product-side complex on the gas-phase silylation pathway from TaBr₅ + Si₂Cl₆ to Ta(SiCl₃)Br₄ + SiBrCl₃, singlet
functional: ωB97X-D3(BJ)
entropy at 298 K and 1 bar relative to the separated reactants: -162.9 J/(mol K)
Ta-Cl distance (additional bond between the two reactants): 2.82 Å
Ta-Cl Mayer bond order (additional bond between the two reactants): 0.34
total Hirshfeld charge on the first reactant's atoms: -0.02 e

α-cristobalite SiO₂(101) slab bearing 4.9 single silanols (≡Si-OH) per square nanometer of surface, gain peak (mostly the bend of OH bonded to Hf and Si) in the infrared difference spectrum (after less before, reacting groups only, field normal to the surface, 20 cm-1 line width) of the step O-HfCl3* + HCOOH → O-HfCl2(O2CH)* + HCl (earlier: HfCl4 binds at O-H and loses Cl as HCl), 1.6 nm² cell
functional: r²SCAN+rVV10
remark: not checked against measurements; the product may have lower forms
infrared intensity gained (per cell, as that of one line of the same height): 110 km/mol